Q: What does r²SCAN molecular dynamics give for the recoil ejection of Cu from the surface of copper (110) (clean starting surface, added chlorine coverage 11.2 nm⁻²) (kick along the outward normal to the Cu atom, which has 3 Cu-Cu and 3 Cu-Cl bonds to the surface and lies 0.84 Å below the highest atom, 0.72 nm² cell at 0 K, one trajectory after a recoil of 4.862 eV, the departing fragment being the kicked atoms with any ligands that hung on them, less any that have broken away)?
A: The restoring force on the departing fragment at 14.69 fs is 1.13 eV/Å, the restoring force on the departing fragment at 27.08 fs is 1.24 eV/Å, the restoring force on the departing fragment at 43.12 fs is 1.77 eV/Å, the restoring force on the departing fragment at 61.64 fs is 2.04 eV/Å, the restoring force on the departing fragment at 80.74 fs is 2.06 eV/Å and the restoring force on the departing fragment at 116.18 fs is 1.13 eV/Å.

Task: estimate the r²SCAN molecular dynamics result for the recoil ejection of AlF from the surface of fluorinated α-Al2O3(0001), with 15.3 bridging F per nm², then modified (O replaced by 2 F: 4.4 per nm²) (kick along the outward normal to the group AlF as a whole with ligands that it shared with its neighbours, which has 5 Al-F and 1 F-Al bonds to the surface and whose Al lies 1.17 Å below the highest atom, 1.37 nm² cell at 0 K, one trajectory after a recoil of 10.09 eV, the departing fragment being the kicked atoms with any ligands that hung on them, less any that have broken away).
Answer: restoring force on the departing fragment at 109.63 fs 0.53 eV/Å, restoring force on the departing fragment at 137.94 fs 1.68 eV/Å and restoring force on the departing fragment at 173.94 fs 2.17 eV/Å